| formula | case | method | remark | result |
|---|---|---|---|---|
| gaseous BMe(OMe)2 | name: dimethoxy(methyl)borane | binary-encounter-Bethe (BEB) theory on G0W0 levels//ωB97X-D3(BJ) | not checked against measurements | total ionisation cross section σ_ion for 12 eV electrons 0.131 Å²; total ionisation cross section σ_ion for 15 eV electrons 1.21 Å²; total ionisation cross section σ_ion for 20 eV electrons 4.20 Å²; total ionisation cross section σ_ion for 30 eV electrons 8.92 Å²; total ionisation cross section σ_ion for 50 eV electrons 13.1 Å²; total ionisation cross section σ_ion for 70 eV electrons 14.2 Å² |
| gaseous BMe3(OMe2) | name: (dimethyl ether)trimethylboron | binary-encounter-Bethe (BEB) theory on G0W0 levels//ωB97X-D3(BJ) | not checked against measurements | total ionisation cross section σ_ion for 12 eV electrons 0.494 Å²; total ionisation cross section σ_ion for 15 eV electrons 2.42 Å²; total ionisation cross section σ_ion for 20 eV electrons 7.00 Å²; total ionisation cross section σ_ion for 30 eV electrons 13.7 Å²; total ionisation cross section σ_ion for 50 eV electrons 19.2 Å²; total ionisation cross section σ_ion for 70 eV electrons 20.3 Å² |
| gaseous AuF | name: gold monofluoride | binary-encounter-Bethe (BEB) theory on G0W0 levels//ωB97X-D3(BJ) | not checked against measurements | total ionisation cross section σ_ion for 12 eV electrons 0.154 Å²; total ionisation cross section σ_ion for 15 eV electrons 1.09 Å²; total ionisation cross section σ_ion for 20 eV electrons 2.87 Å²; total ionisation cross section σ_ion for 30 eV electrons 5.19 Å²; total ionisation cross section σ_ion for 50 eV electrons 7.20 Å²; total ionisation cross section σ_ion for 70 eV electrons 7.80 Å² |
| gaseous N(OH) | name: hydroxonitrogen | binary-encounter-Bethe (BEB) theory on G0W0 levels//ωB97X-D3(BJ) | not checked against measurements | total ionisation cross section σ_ion for 12 eV electrons 0.0652 Å²; total ionisation cross section σ_ion for 15 eV electrons 0.282 Å²; total ionisation cross section σ_ion for 20 eV electrons 0.897 Å²; total ionisation cross section σ_ion for 30 eV electrons 2.02 Å²; total ionisation cross section σ_ion for 50 eV electrons 3.17 Å²; total ionisation cross section σ_ion for 70 eV electrons 3.58 Å² |
| gaseous AlMe(OMe)2 | name: dimethoxo(methyl)aluminium | binary-encounter-Bethe (BEB) theory on Hartree-Fock orbitals with an ωB97M-V threshold | not checked against measurements | total ionisation cross section σ_ion for 12 eV electrons 0.213 Å²; total ionisation cross section σ_ion for 15 eV electrons 1.32 Å² |
| gaseous CFCl2I | name: dichlorofluoroiodomethane | binary-encounter-Bethe (BEB) theory on G0W0 levels//ωB97X-D3(BJ) | not checked against measurements | total ionisation cross section σ_ion for 12 eV electrons 0.575 Å²; total ionisation cross section σ_ion for 15 eV electrons 2.46 Å²; total ionisation cross section σ_ion for 20 eV electrons 5.66 Å²; total ionisation cross section σ_ion for 30 eV electrons 10.1 Å²; total ionisation cross section σ_ion for 50 eV electrons 13.6 Å²; total ionisation cross section σ_ion for 70 eV electrons 14.3 Å² |
| gaseous MnOBr2 | name: dibromooxomanganese | binary-encounter-Bethe (BEB) theory on G0W0 levels//ωB97X-D3(BJ) | not checked against measurements | total ionisation cross section σ_ion for 12 eV electrons 0.328 Å²; total ionisation cross section σ_ion for 15 eV electrons 2.14 Å²; total ionisation cross section σ_ion for 20 eV electrons 5.17 Å²; total ionisation cross section σ_ion for 30 eV electrons 8.99 Å²; total ionisation cross section σ_ion for 50 eV electrons 12.0 Å²; total ionisation cross section σ_ion for 70 eV electrons 12.6 Å² |
| gaseous SiF2(NCO) | name: difluoro(isocyanato)silicon | binary-encounter-Bethe (BEB) theory on G0W0 levels//ωB97X-D3(BJ) | not checked against measurements | total ionisation cross section σ_ion for 12 eV electrons 0.116 Å²; total ionisation cross section σ_ion for 15 eV electrons 0.563 Å²; total ionisation cross section σ_ion for 20 eV electrons 1.90 Å²; total ionisation cross section σ_ion for 30 eV electrons 4.76 Å²; total ionisation cross section σ_ion for 50 eV electrons 7.69 Å²; total ionisation cross section σ_ion for 70 eV electrons 8.78 Å² |
| gaseous ZnEt(OSiH3) | name: ethyl(siloxo)zinc | binary-encounter-Bethe (BEB) theory on G0W0 levels//ωB97X-D3(BJ) | not checked against measurements | total ionisation cross section σ_ion for 12 eV electrons 0.397 Å²; total ionisation cross section σ_ion for 15 eV electrons 1.87 Å²; total ionisation cross section σ_ion for 20 eV electrons 5.01 Å²; total ionisation cross section σ_ion for 30 eV electrons 9.55 Å²; total ionisation cross section σ_ion for 50 eV electrons 13.4 Å²; total ionisation cross section σ_ion for 70 eV electrons 14.4 Å² |
| gaseous NbEtCl4 | name: tetrachloro(ethyl)niobium | binary-encounter-Bethe (BEB) theory on G0W0 levels//ωB97X-D3(BJ) | not checked against measurements | total ionisation cross section σ_ion for 12 eV electrons 0.403 Å²; total ionisation cross section σ_ion for 15 eV electrons 3.39 Å²; total ionisation cross section σ_ion for 20 eV electrons 9.44 Å²; total ionisation cross section σ_ion for 30 eV electrons 17.3 Å²; total ionisation cross section σ_ion for 50 eV electrons 23.3 Å²; total ionisation cross section σ_ion for 70 eV electrons 24.4 Å² |
| gaseous ScOBr | name: bromooxoscandium | binary-encounter-Bethe (BEB) theory on G0W0 levels//ωB97X-D3(BJ) | not checked against measurements | total ionisation cross section σ_ion for 12 eV electrons 0.861 Å²; total ionisation cross section σ_ion for 15 eV electrons 2.71 Å²; total ionisation cross section σ_ion for 20 eV electrons 5.09 Å²; total ionisation cross section σ_ion for 30 eV electrons 7.87 Å²; total ionisation cross section σ_ion for 50 eV electrons 9.91 Å²; total ionisation cross section σ_ion for 70 eV electrons 10.3 Å² |
| gaseous RhF2 | name: rhodium difluoride | binary-encounter-Bethe (BEB) theory on G0W0 levels//ωB97X-D3(BJ) | not checked against measurements | total ionisation cross section σ_ion for 12 eV electrons 0.0923 Å²; total ionisation cross section σ_ion for 15 eV electrons 0.640 Å²; total ionisation cross section σ_ion for 20 eV electrons 2.17 Å²; total ionisation cross section σ_ion for 30 eV electrons 4.49 Å²; total ionisation cross section σ_ion for 50 eV electrons 6.68 Å²; total ionisation cross section σ_ion for 70 eV electrons 7.51 Å² |